Task: estimate the optB88-vdW//rev-vdW-DF2 result for the reaction Ni(CH2CHCH2)2* → Ni(CH2CHCH2)(CH2CHCH)* + H* on Si-terminated NiSi2(111) (remark: the same calculation in rev-vdW-DF2 missed its lab check).
Answer: activation energy (Ea) relative to the adsorbed reactant state 1.38 eV and apparent activation barrier, referenced to the gas-phase reactant -1.61 eV

Q: What does optB88-vdW//rev-vdW-DF2 give for AlHI(ads) → AlH(ads) + I(ads) on NiAl(110) with mixed Al/Ni termination (remark: the same calculation in rev-vdW-DF2 missed its lab check)?
A: The activation energy (Ea) relative to the adsorbed reactant state is 0.18 eV.

Q: What does r2SCAN+rVV10//rev-vdW-DF2 give for the Al(C₂H₅)₃Cl* fragmentation step giving Al(C₂H₅)₂Cl* + C₂H₅* on a RhAl(110) slab with an Al/Rh mixed termination (remark: the same calculation in rev-vdW-DF2 missed its lab check)?
A: The activation energy (Ea) relative to the adsorbed reactant state is 0.23 eV.

Q: What does optB88-vdW//rev-vdW-DF2 give for Ru(CH₂CHCHCH₂)* → Ru(CH₂CHCHCH)* + H* on Ru(10-11) (remark: the same calculation in rev-vdW-DF2 missed its lab check)?
A: The activation energy (Ea) relative to the adsorbed reactant state is 0.47 eV.

Q: What does r2SCAN+rVV10//rev-vdW-DF2 give for bond scission in SiCl₃I* yielding SiCl₂I* + Cl* on hexagonal MoSi₂(10-11) terminated by Si atoms (remark: the same calculation in rev-vdW-DF2 missed its lab check; the surface itself rearranges)?
A: The activation energy (Ea) relative to the adsorbed reactant state is 0.98 eV and the apparent activation barrier, referenced to the gas-phase reactant is 0.43 eV.

Task: estimate the rev-vdW-DF2 result for the reaction RhCl3* → RhCl2* + Cl* on Si-terminated MnP-type RhSi(011) (axes b < a < c) precovered with 3.8 N(CH3)2 per nm² (1.58 nm² cell) (remark: this method missed its lab check on clean surfaces' barriers; the layer rearranges into a higher form than its reference, and a lower one may exist; an adsorbed state may be short-lived; it may split as it lands).
Answer: activation energy (Ea) relative to the adsorbed reactant state 0.25 eV

Task: estimate the rev-vdW-DF2 result for ZnCl₂* → ZnCl* + Cl* on Ir(111) (remark: this method missed its lab check).
Answer: activation energy (Ea) relative to the adsorbed reactant state 0.14 eV and apparent activation barrier, referenced to the gas-phase reactant -1.61 eV

Task: estimate the RPBE//rev-vdW-DF2 result for the reaction AlH(N(CH3)2)* → Al(N(CH3)2)* + H* on Al-terminated θ-CuAl2(001).
Answer: activation energy (Ea) relative to the adsorbed reactant state 0.90 eV

Q: What does rev-vdW-DF2 give for *SiI₃ → *SiI₂ + *I on NbSi₂(10-12) (Si-terminated) (remark: this method missed its lab check)?
A: The activation energy (Ea) relative to the adsorbed reactant state is 0.07 eV.

Q: What does optB88-vdW//rev-vdW-DF2 give for SiH* → H* + Si* on Co(0001) (remark: the same calculation in rev-vdW-DF2 missed its lab check; the saddle is mainly another motion than the bond's breaking)?
A: The activation energy (Ea) relative to the adsorbed reactant state is 0.51 eV.

Q: What does r2SCAN+rVV10//rev-vdW-DF2 give for the reaction Co(Cp)* → Co* + (Cp)* on Si-terminated CoSi2(111) (remark: the same calculation in rev-vdW-DF2 missed its lab check)?
A: The activation energy (Ea) relative to the adsorbed reactant state is 1.45 eV.

Task: estimate the optB88-vdW//rev-vdW-DF2 result for the reaction Ti(cyclo[CCHCHCHCHCH])* → Ti* + cyclo[CCHCHCHCHCH]* on Si-terminated C49-TiSi2(021) (axes a < c < b) (remark: the same calculation in rev-vdW-DF2 missed its lab check).
Answer: activation energy (Ea) relative to the adsorbed reactant state 1.95 eV

Q: What does r2SCAN+rVV10//rev-vdW-DF2 give for the reaction Co(Me-amd)2* → Co(Me-amd)* + Me-amd* on Al/Co-terminated CoAl(110) (Me-amd: N,N'-dimethylacetamidinate) (remark: the same calculation in rev-vdW-DF2 missed its lab check; the energy of spin polarization is rev-vdW-DF2's; may be bound too weakly, as this method favours another spin; DFT didn't follow the whole path; the slab's lower magnetic state isn't used)?
A: The activation energy (Ea) relative to the adsorbed reactant state is 0.54 eV and the apparent activation barrier, referenced to the gas-phase reactant is -3.38 eV.

Q: What does RPBE//rev-vdW-DF2 give for the reaction Ta(NH3)Cl5* → TaCl5* + NH3* on N-terminated ε-TaN(10-11) (remark: the barrier may be far too high, as the path may not begin at the reactant's lowest pose; only an estimate, as no saddle converged)?
A: The activation energy (Ea) relative to the adsorbed reactant state is 0.71 eV.

Q: What does rev-vdW-DF2 give for the reaction MoH2(Cp)* → MoH(Cp)* + H* on Si-terminated Mo3Si(110) (remark: this method missed its lab check)?
A: The activation energy (Ea) relative to the adsorbed reactant state is 0.14 eV.

Q: What does RPBE//rev-vdW-DF2 give for the surface reaction SiF₃I* → SiF₂I* + F* on the Si-terminated IrSi(011) surface (axes b < a < c) (remark: the path may rise further; only an estimate, as no saddle converged; further bonds break past the saddle; the reactant is unbound in this method, so this means little)?
A: The activation energy (Ea) relative to the adsorbed reactant state is 0.69 eV.